First-principles data

compound & space group & case & theory & result \\
\hline
Pd13B2 & P-1 & (101)-oriented surface & DFT (r2SCAN) & surface energy 1.6 J/m² \\
Ti2WGa & P4/mmm & - & DFT (r2SCAN) & net magnetic moment 0.0 μB per atom \\